Computed values

We ran HSE06 on Li₃RhO₄ (I4/mmm, #139) and found that its density of states N(E) averaged over approximately EF ± 0.2 eV is 0.078 states/eV per atom, its spin polarization around the Fermi energy is -5.66 % and its maximum local spin moment is 0.968 μ_B.
When SrAu₂SiS₄ (I222, #23) is calculated with HSE06, the cell volume per atom is 24.4 Å^3/atom.
When TiRh₂Al₅ (Cm, #8) is calculated with HSE03+SOC, the theoretical electronic band gap is 0.00 eV.
When Y₂Pt₃PdAl₂ (P3m1, #156) (-1.5% uniaxial strain along [0001], other dimensions held) is calculated with vdW-DF2, the density of states N(E) averaged over approximately EF ± 0.2 eV is 0.515 states/eV per atom, the ΔE vs. the undeformed cell is 1.954 meV/atom and the uniaxial tensile stress (negative in compression) is -2.105 GPa.